Calculated properties

When CuAlTi$_2$ [#123] (cell parameters taken from Ti$_2$AlAg) is calculated with N12 (remark: without LO-TO splitting), the highest zone-center phonon is 338 cm⁻¹.
When CdMn2TiO6 [R3] (on the lattice of CdMn2SnO6) is calculated with MACE-MPA-0 (machine-learned potential) (remark: without LO-TO splitting), the highest zone-center phonon is 579 cm⁻¹.
We ran LDA on AlIn$_2$BAs$_4$ [#38] (under an applied pressure of 4 GPa) (remark: without LO-TO splitting) and found that its highest zone-center phonon is 570 cm⁻¹.
When GaB$_2$N$_2$P [#119] (+2.4% biaxial strain in (001), no Poisson relaxation) is calculated with PET-OMat-S (machine-learned potential) (remark: without LO-TO splitting), the highest zone-center phonon is 850 cm⁻¹.
We ran PBEsol on Cs2Sn2Cl5I [Amm2] (+2% biaxial strain in the (001) plane, other dimensions held) (remark: without LO-TO splitting) and found that its highest zone-center phonon is 244 cm⁻¹.
When Cu3Au-type InNi$_3$ (+2.4% [001] uniaxial strain) is calculated with HSE06 (remark: without LO-TO splitting), the highest zone-center phonon is 252 cm⁻¹.
When Al$_2$SeS [#156] is calculated with r2SCAN+D3(BJ) (remark: without LO-TO splitting), the highest zone-center phonon is 483 cm⁻¹.
When SnSc$_3$Te$_2$ [#71] is calculated with rev-vdW-DF2 (remark: without LO-TO splitting), the highest zone-center phonon is 214 cm⁻¹.
We ran PBEsol on orthorhombic perovskite ZrSrO$_3$ [#62] ([010]–[100] shear strain: +2.25%) (remark: without LO-TO splitting) and found that its highest zone-center phonon is 776 cm⁻¹.
When ThHfCl$_8$ [#119] is calculated with r2SCAN (remark: without LO-TO splitting), the highest zone-center phonon is 348 cm⁻¹.
When NbTlO$_4$ [#30] is calculated with SevenNet-l3i5 (machine-learned potential) (remark: without LO-TO splitting), the highest zone-center phonon is 774 cm⁻¹.
We ran PBEsol on Ag$_2$RbCl$_3$ [#71] (remark: without LO-TO splitting) and found that its highest zone-center phonon is 234 cm⁻¹.
We ran PET-OMAD-S (machine-learned potential) on GaB$_3$Sb$_2$As$_2$ [#8] (under uniaxial strain of +2% in the [010] direction, other dimensions fixed) (remark: without LO-TO splitting) and found that its highest zone-center phonon is 619 cm⁻¹.
We ran r2SCAN on CoIrMnGe [#216] (remark: without LO-TO splitting) and found that its highest zone-center phonon is 257 cm⁻¹.
We ran PET-MAD-S 1.6 (machine-learned potential) on SnHf$_2$N [#166] (remark: without LO-TO splitting) and found that its highest zone-center phonon is 512 cm⁻¹.
We ran PBEsol on VAgGe [#129] (remark: without LO-TO splitting) and found that its highest zone-center phonon is 271 cm⁻¹.
When Al$_2$In$_4$NAs$_5$ [#6] (cell parameters taken from In$_4$Al$_2$NP$_5$) is calculated with PBEsol (remark: without LO-TO splitting), the highest zone-center phonon is 536 cm⁻¹.
When In$_2$AgPSe$_2$ [#119] is calculated with WC (remark: without LO-TO splitting), the highest zone-center phonon is 308 cm⁻¹.
We ran PET-MAD-S 1.6 (machine-learned potential) on TaNb2Au6 [R-3m] (remark: without LO-TO splitting) and found that its highest zone-center phonon is 183 cm⁻¹.
We ran HSEsol on TaN [#189] (remark: without LO-TO splitting) and found that its highest zone-center phonon is 730 cm⁻¹.
When MoZnN$_2$ [#194] is calculated with PBEsol (remark: without LO-TO splitting), the highest zone-center phonon is 726 cm⁻¹.
When V$_3$N [#182] (cell parameters taken from W$_3$N) is calculated with r2SCAN (remark: without LO-TO splitting), the highest zone-center phonon is 566 cm⁻¹.
When CuMgCsSe$_2$ [#67] is calculated with MACE-MPA-0 (machine-learned potential) (remark: without LO-TO splitting), the highest zone-center phonon is 288 cm⁻¹.
We ran r2SCAN on CdZn3S3Te [Cm] (remark: without LO-TO splitting) and found that its highest zone-center phonon is 305 cm⁻¹.
We ran r2SCAN on Mg$_4$SSe$_3$ [#47] (remark: without LO-TO splitting) and found that its highest zone-center phonon is 302 cm⁻¹.
When LuGe$_2$NbO$_8$ [#82] is calculated with PET-MAD-S 1.6+D3(BJ) (machine-learned potential) (remark: without LO-TO splitting), the highest zone-center phonon is 790 cm⁻¹.
When In3Ga5Se5S3 [P3m1] (+1.5% biaxial strain in the (0001) plane) is calculated with rVV10 (remark: without LO-TO splitting), the highest zone-center phonon is 284 cm⁻¹.
We ran rVV10 on BiGa$_3$SeTe$_5$ [#8] (cell parameters taken from BiSb$_3$SeTe$_5$) (remark: without LO-TO splitting) and found that its highest zone-center phonon is 200 cm⁻¹.
When B$_5$P$_3$Sb$_2$ [#160] (+3% biaxial strain in (0001), no Poisson relaxation) is calculated with SevenNet-0+D3(BJ) (machine-learned potential) (remark: without LO-TO splitting), the highest zone-center phonon is 692 cm⁻¹.
When ZnAgCaSi$_2$ [#119] (-1.5% biaxial strain parallel to (001)) is calculated with r2SCAN (remark: without LO-TO splitting), the highest zone-center phonon is 457 cm⁻¹.
We ran HSE06 on CdZnHgSe$_3$ [#9] (+2% [010] uniaxial strain) (remark: without LO-TO splitting) and found that its highest zone-center phonon is 200 cm⁻¹.
We ran PET-OMAD-S (machine-learned potential) on Zn$_2$La$_3$Sr [#123] (remark: without LO-TO splitting) and found that its highest zone-center phonon is 132 cm⁻¹.